Simulation summary

Calculations on an O atom (bonded to 4 Zn; 3.71 Å from the defect) at interstitial H (charge -1; as a hydroxyl; nearest metals Zn at 2.3 Å, Zn at 2.5 Å, Ga at 2.6 Å, Zn at 2.6 Å and Ga at 2.7 Å) in InGaZnO4 in the amorphous phase with LAK on r2SCAN geometries (remark: such values missed their lab check; a learned potential made the glass; metals trap two of the electrons, and in HSE06 such forms are almost never as stable as charge +1) yield a quadrupole coupling C_Q of ¹⁷O of -1.80 MHz.